Formula  Symmetry  Case  Method  Result
TiVO4  P2_1/c  -  HSE  magnetic moment per atom 0.2 μB/atom
Ga3Se2S  -  2D slab, under an in-plane biaxial strain of -1.5%  GGA-PBE  IP 6.0 eV